PET-OMat-S (machine-learned potential) predicts that FeAu7 (space group I4/mmm) has a G_Hill of 13.99 GPa, a Hill-averaged Young's modulus of 40.58 GPa, a Hill-averaged Poisson ratio of 0.450, a polycrystalline longitudinal sound velocity of 3.006 km/s, a vt (polycrystal) of 0.905 km/s and an elastic Debye temperature θD of 118.4 K.